| crystal | symmetry | theory | V/N [Å^3/atom] |
|---|---|---|---|
| NaAcNbN3 | C2/c | r2SCAN meta-GGA | 15.1 |
| Y4GaGeTe2 | P2/m | r²SCAN+rVV10 | 27.4 |
| Ag2Au6Sb (silver gold antimonide) | Cmmm | r2SCAN meta-GGA | 18.8 |
| Ba3Au4Ge2 (barium gold germanide) | C2/m | r2SCAN meta-GGA | 28.4 |
| Zr(NH2)2F2 | C2/m | r²SCAN+rVV10 | 9.9 |
| NiPt3O8 (nickel platinum oxide) | R-3m | r²SCAN+rVV10 | 11.3 |
| Rb2Pb4O7 (rubidium lead oxide) | P-1 | r2SCAN meta-GGA | 19.2 |
| Zr3NiIr2Zn2Ga | Amm2 | r2SCAN meta-GGA | 16.5 |